With PBEsol, we obtain for NaO$_4$PV (#82) a formation energy per atom of -1.99 eV/atom.
With HSE06, we obtain for Bi$_4$Ga$_4$HgTe (#160) a formation energy per atom of -0.09 eV/atom.
With PBEsol, we obtain for Fe$_3$Ge$_2$Pb (#187) a formation energy per atom of 0.08 eV/atom.
With r2SCAN+D3(BJ), we obtain for Ti3Te5Se (R3) a formation energy per atom of -0.90 eV/atom.